DFT results

Ga1 Ru3 (space group P6$_3$/mmc, no. 194), (0001) surface plane, 8.6 Å thick film by MACE-MPA-0 (machine-learned potential) => specific surface energy 1.98 J/m^2
Cd4S3Se (space group P3m1) by AM05 => computed largest eigenvalue gap in the neighborhood of the Fermi level 1.001 eV, computed energy of the lowest unoccupied state relative to the highest occupied state 1.001 eV
α-MoGe$_2$, (010) surface plane, 7.0 Å thick film by DFT-PBE => computed E$_{gap}$ 0.00 eV [lab value: bulk MoGe2 (phase not stated): band gap 0 eV (metallic, no gap)]
α-cristobalite-like CO$_2$ (space group P4$_1$2$_1$2, no. 92), B replacing C (B$_{C}$), x_B = 12.5% by DFT-PBEsol (remark: doubtful: the moment doesn't fit the electron count, so bands are partly filled on this k-mesh) => total spin magnetic moment of the cell 0.643 μB, largest local magnetic moment (spin contribution) 0.053 μB